| Compound | Space group | System | Functional | Result |
|---|---|---|---|---|
| spinel CdGa₂O₄ | Fd3̄m, cubic | - | AM05 | min. optical phonon freq. at Γ (imag. as negative) 129.7 cm^-1 |
| GeP₂ | Pa3̄, cubic | - | LDA | min. optical phonon freq. at Γ (imag. as negative) 90.83 cm^-1 |
| As₄Ga₃In₃Sb₂ | P3m1, trigonal | - | PET-MAD-S 1.6 (machine-learned potential) | min. optical phonon freq. at Γ (imag. as negative) 27.63 cm^-1; lattice thermal conductivity at 300 K, averaged over x, y and z 9.686 W/(m·K); κ_lat ⊥ c at 300 K 10.82 W/(m·K); lattice thermal conductivity κL along c at 300 K 7.423 W/(m·K); isotopically pure lattice thermal conductivity κ_pure at 300 K, averaged over x, y and z 9.759 W/(m·K) |
| CrB | Cmcm | +2.25% shear strain between [001] and [010] | HSE06 | min. optical phonon freq. at Γ (imag. as negative) 281.1 cm^-1 |